According to PET-OMat-S (machine-learned potential), rock-salt HfC (Fm-3m) (remark: without LO-TO splitting) has a highest zone-center phonon of 363 cm⁻¹.
According to r²SCAN, Nb4Rh4Ga2BiSb (I-4) (on the lattice of Nb4Co4Ga2BiSb) (remark: without LO-TO splitting) has a highest zone-center phonon of 315 cm⁻¹.
According to HSE06, W2RhCo (I4/mmm) (remark: without LO-TO splitting) has a highest zone-center phonon of 272 cm⁻¹.
At the PBEsol level, TiRhCu2 (I4/mmm) (remark: doubtful: differences from other cells or methods may come from unequal k-meshes, smearings or other settings; without LO-TO splitting) shows a highest zone-center phonon of 263 cm⁻¹.